According to HSE06 + SOC, n-type carriers in ilmenite-type lithium niobate has a highest power factor normalised by the relaxation time at 300 K of 32 ×10¹⁰ W/(m K² s), a highest power factor normalised by the relaxation time at 600 K of 39 ×10¹⁰ W/(m K² s) and a highest power factor normalised by the relaxation time at 900 K of 41 ×10¹⁰ W/(m K² s).